Computed values

## Pt3Al in I4/mcm, Li substituting for Al, 1 in 8
DFT (LDA) results
remark: doubtful: it includes the strain energy of another functional's geometry
substitution energy E_sub: 1.56 eV

## PtMo12Ge3 in Pmmm, As atom occupying a Ge lattice site (As_Ge) (site 2 of 2), site fraction 1/6
DFT (r2SCAN) results
substitution energy E_sub: 0.35 eV

## PdIrLaSb2 in Cmme, Pb atom occupying a Sb lattice site (Pb_Sb) (4-fold site), site fraction 1/12
optB88-vdW results
remark: doubtful: it includes the strain energy of another functional's geometry
substitution energy E_sub: 0.99 eV

## Ag3Te2 in P2, Au atom occupying an Ag lattice site (Au_Ag) (10-fold site), site fraction 1/18
DFT (PBEsol) results
substitution energy E_sub: 0.12 eV

## Y2VO5 in C2/c, In substituting for V, 1 in 4
DFT (r2SCAN) results
substitution energy E_sub: 3.00 eV

## Ti3PbO7 in P21/m, Sb atom occupying a Ti lattice site (Sb_Ti) (site 3 of 3), site fraction 1/12
SOGGA11 results
remark: doubtful: it includes the strain energy of another functional's geometry
substitution energy E_sub: 5.99 eV

## GaZnHf4N2 in P-6m2, Cd atom occupying a Zn lattice site (Cd_Zn), site fraction 1/4
DFT (r2SCAN) results
substitution energy E_sub: 0.30 eV

## RuMnYC2 in I-4m2, Co atom occupying a Ru lattice site (Co_Ru), site fraction 1/5
DFT (r2SCAN) results
remark: doubtful: it relaxed to a cell whose proportions differ from the given one's by over 8%
substitution energy E_sub: -0.32 eV

## CoAu2Cu3Sn6 in P3m1, Cd substituting for Cu (next to 1 Co, 1 Cu and 6 Sn), 1 in 9
DFT (r2SCAN) results
substitution energy E_sub: 0.41 eV

## GaIr2Mn in Fm-3m, Fe atom occupying a Mn lattice site (Fe_Mn), site fraction 1/8
BEEF-vdW results
remark: doubtful: it includes the strain energy of another functional's geometry
substitution energy E_sub: 0.41 eV

## HgCdS2 in I-42d, Ga atom occupying a Cd lattice site (Ga_Cd), site fraction 1/8
r²SCAN+SOC results
remark: doubtful: it includes the strain energy of another functional's geometry
substitution energy E_sub: 0.45 eV

## M'-type TaGdO4, vanadium atom occupying a Ta lattice site, site fraction 1/4
hybrid DFT (HSE06) results
remark: doubtful: it includes the strain energy of another functional's geometry
substitution energy E_sub: 2.38 eV

## FeMn2Si in I4/mmm, Al atom occupying a Si lattice site (Al_Si), site fraction 1/8
SOGGA results
remark: doubtful: it includes the strain energy of another functional's geometry
substitution energy E_sub: 1.08 eV

## Sn3Cu4AgNi8 in Pmmm, Ge atom occupying a Sn lattice site (Ge_Sn) (site 1 of 2), site fraction 1/6
r²SCAN+rVV10 results
substitution energy E_sub: -0.27 eV

## Sr3MgIn in C2/c, Cd substituting for In, 1 in 6
DFT (r2SCAN) results
substitution energy E_sub: 0.56 eV

## zinc-blende AlN, Ag atom occupying an Al lattice site (Ag_Al), site fraction 1/27
vdW-DF-cx results
remark: doubtful: it includes the strain energy of another functional's geometry
substitution energy E_sub: 7.55 eV

## Al3Ru6WTi2 in P-3m1, Hf atom occupying a Ti lattice site (Hf_Ti), site fraction 1/6
SCAN+rVV10 results
remark: doubtful: it includes the strain energy of another functional's geometry
substitution energy E_sub: 0.24 eV

## Bi2O2Se in I4/mmm, S atom occupying a Se lattice site (S_Se), site fraction 1/5
DFT (r2SCAN) results
substitution energy E_sub: 0.04 eV

## Ta2Mo3CrC6 in P3m1, Si substituting for C (site 1 of 6), 1 in 24
DFT (r2SCAN) results
substitution energy E_sub: 3.02 eV

## Cr3C2 in Cmcm, Fe atom occupying a Cr lattice site (Fe_Cr) (site 2 of 2), site fraction 1/18
DFT (PBEsol) results
substitution energy E_sub: 0.67 eV

## Zn3HgCd4Se8 in P3m1, Sb atom occupying a Se lattice site (Sb_Se) (site 4 of 8), site fraction 1/24
MS1 results
remark: doubtful: it includes the strain energy of another functional's geometry
substitution energy E_sub: 2.40 eV

## Rh3Sc2Y in P4/mmm, Ir atom occupying a Rh lattice site (Ir_Rh) (13-fold site), site fraction 1/12
DFT (PBEsol) results
substitution energy E_sub: -0.01 eV

## Ga5In3Se4S4 in P3m1, I atom occupying a Se lattice site (I_Se) (site 4 of 4), site fraction 1/12
r²SCAN+D3(BJ) results
substitution energy E_sub: 1.75 eV

## HfWRuC in P-6m2, Re substituting for W, 1 in 8
DFT (PBEsol) results
substitution energy E_sub: 0.47 eV

## Pt2NiGa in P4/mmm, Al substituting for Ga, 1 in 8
DFT (PBEsol) results
substitution energy E_sub: -0.97 eV

## InCu4Pd in F-43m, Mg atom occupying an In lattice site (Mg_In), site fraction 1/4
DFT (r2SCAN) results
substitution energy E_sub: -0.31 eV

## GdAuCu4 in F-43m, Fe substituting for Cu, 1 in 16
SevenNet-0 (machine-learned potential) results
substitution energy E_sub: 0.80 eV

## Al9Mo3Ti4 in P4/mmm, W atom occupying a Ti lattice site (W_Ti) (site 2 of 3), site fraction 1/8
DFT (PBEsol) results
substitution energy E_sub: 1.04 eV

## W3O8 in P2/c, Mo atom occupying a W lattice site (Mo_W) (site 1 of 2), site fraction 1/12
DFT (PBEsol) results
remark: doubtful
substitution energy E_sub: 0.02 eV

## Ta2Si in I4/mcm, Ru atom occupying a Ta lattice site (Ru_Ta), site fraction 1/16
hybrid DFT (HSE06) results
substitution energy E_sub: 0.40 eV

## MgScInS4 in Imma, Cl substituting for S (next to 1 In, 1 Mg and 2 Sc), 1 in 16
DFT (PBEsol) results
substitution energy E_sub: -0.22 eV

## Zn4Hg2STe5 in P1, Al atom occupying a Zn lattice site (Al_Zn) (site 4 of 4), site fraction 1/12
r²SCAN+D3(BJ)-ATM results
remark: doubtful: it includes the strain energy of another functional's geometry
substitution energy E_sub: 0.59 eV